Simulation summary

gas-phase reaction Ga(iBu)Cl2 → GaHCl2 + Me2C=CH2
functional: CCSD(T)//PBE0-D3(BJ)
remark: not checked against measurements
ΔrH(298 K): 110.9 kJ/mol